Simulation summary

Compound, Space group, Case, Functional, Result
Sn4RhLi, "I4/mcm, No. 140", "ion: Li, by: vacancy", the learned potential PET-MAD (on structures that it relaxed and DFT didn't), E_m for Li vacancy migration (ML potential) 1.13 eV
ScLuLi2O4, "P2/c, No. 13", "ion: Li, by: vacancy", the learned potential PET-MAD (on structures that it relaxed and DFT didn't), E_m for Li vacancy migration (ML potential) 0.67 eV; ML-potential V_Li diffusion barrier E_mig for transport in all three directions 0.73 eV
Cr2Li2Si2O11, "P1, No. 1", "ion: Li, by: vacancy", the learned potential PET-MAD (on structures that it relaxed and DFT didn't), E_m for Li vacancy migration (ML potential) 0.20 eV
ZrAcLiO4, "P4/nmm, No. 129", "ion: Li, by: vacancy", the learned potential PET-MAD (on structures that it relaxed and DFT didn't), E_m for Li vacancy migration (ML potential) 0.22 eV
AlMgLiF6, "P2, No. 3", "ion: Li, by: vacancy", the learned potential PET-MAD (on structures that it relaxed and DFT didn't), E_m for Li vacancy migration (ML potential) 0.53 eV; ML-potential V_Li diffusion barrier E_mig for transport in all three directions 2.36 eV
LS2 (Li2Si2O5), "P1, No. 1", "ion: Li, by: vacancy", the learned potential PET-MAD (on structures that it relaxed and DFT didn't), E_m for Li vacancy migration (ML potential) 0.44 eV